Simulation summary

scalar-relativistic LDA gives the C + Kr system (two neutral atoms in free space) (lowest electronic state found, relative to the separate atoms) (remark: not checked against measurements) a pair interaction energy at an interatomic distance of 0.4 Å of 905.3 eV, a pair interaction energy at an interatomic distance of 0.45 Å of 654.5 eV, a pair interaction energy at an interatomic distance of 0.5 Å of 484.8 eV, a pair interaction energy at an interatomic distance of 0.6 Å of 284.8 eV, a pair interaction energy at an interatomic distance of 0.7 Å of 177.5 eV and a pair interaction energy at an interatomic distance of 0.8 Å of 111.7 eV. scalar-relativistic ωB97M-V gives an isolated pair of neutral Co and Br atoms (lowest electronic state found, relative to the separate atoms) (remark: not checked against measurements) a pair interaction energy at an interatomic distance of 1.2 Å of 39.28 eV, a pair interaction energy at an interatomic distance of 1.3 Å of 24.05 eV, a pair interaction energy at an interatomic distance of 1.4 Å of 14.27 eV, a pair interaction energy at an interatomic distance of 1.5 Å of 7.840 eV, a pair interaction energy at an interatomic distance of 1.6 Å of 3.544 eV and a pair interaction energy at an interatomic distance of 1.8 Å of -0.990 eV. scalar-relativistic Hartree-Fock gives the Zn + Tc system (two neutral atoms in free space) (lowest electronic state found, relative to the separate atoms) (remark: not checked against measurements) a pair interaction energy at an interatomic distance of 0.3 Å of 8207.7 eV, a pair interaction energy at an interatomic distance of 0.35 Å of 5525.7 eV, a pair interaction energy at an interatomic distance of 0.4 Å of 3822.5 eV, a pair interaction energy at an interatomic distance of 0.45 Å of 2735.4 eV, a pair interaction energy at an interatomic distance of 0.5 Å of 2017.8 eV and a pair interaction energy at an interatomic distance of 0.6 Å of 1064.9 eV. scalar-relativistic MP2 predicts that the O + Y system (two neutral atoms in free space) (lowest electronic state found, relative to the separate atoms) (remark: not checked against measurements) has a pair interaction energy at an interatomic distance of 1.3 Å of 1.786 eV, a pair interaction energy at an interatomic distance of 1.4 Å of -2.639 eV and a pair interaction energy at an interatomic distance of 1.5 Å of -5.386 eV. scalar-relativistic Hartree-Fock predicts that the V + Tc system (two neutral atoms in free space) (lowest electronic state found, relative to the separate atoms) (remark: not checked against measurements) has a pair interaction energy at an interatomic distance of 0.25 Å of 10168.3 eV, a pair interaction energy at an interatomic distance of 0.3 Å of 6747.6 eV, a pair interaction energy at an interatomic distance of 0.35 Å of 4503.5 eV, a pair interaction energy at an interatomic distance of 0.4 Å of 3137.1 eV, a pair interaction energy at an interatomic distance of 0.45 Å of 2256.0 eV and a pair interaction energy at an interatomic distance of 0.5 Å of 1656.7 eV. scalar-relativistic LDA predicts that the In + Ba system (two neutral atoms in free space) (lowest electronic state found, relative to the separate atoms) (remark: not checked against measurements) has a pair interaction energy at an interatomic distance of 0.8 Å of 745.9 eV, a pair interaction energy at an interatomic distance of 0.9 Å of 471.3 eV, a pair interaction energy at an interatomic distance of 1 Å of 299.3 eV, a pair interaction energy at an interatomic distance of 1.1 Å of 194.1 eV, a pair interaction energy at an interatomic distance of 1.2 Å of 129.4 eV and a pair interaction energy at an interatomic distance of 1.3 Å of 88.29 eV. scalar-relativistic CCSD(T) gives the Na + Ca system (two neutral atoms in free space) (lowest electronic state found, relative to the separate atoms) (remark: not checked against measurements) a pair interaction energy at an interatomic distance of 2.6 Å of 0.773 eV, a pair interaction energy at an interatomic distance of 2.8 Å of 0.368 eV, a pair interaction energy at an interatomic distance of 3 Å of 0.109 eV and a pair interaction energy at an interatomic distance of 3.25 Å of -0.067 eV. scalar-relativistic r2SCAN predicts that an isolated pair of neutral In and Lu atoms (lowest electronic state found, relative to the separate atoms) (remark: not checked against measurements) has a pair interaction energy at an interatomic distance of 0.4 Å of 7786.7 eV, a pair interaction energy at an interatomic distance of 0.45 Å of 5367.5 eV, a pair interaction energy at an interatomic distance of 0.5 Å of 3781.8 eV, a pair interaction energy at an interatomic distance of 0.6 Å of 2031.6 eV, a pair interaction energy at an interatomic distance of 0.7 Å of 1159.5 eV and a pair interaction energy at an interatomic distance of 0.8 Å of 678.0 eV.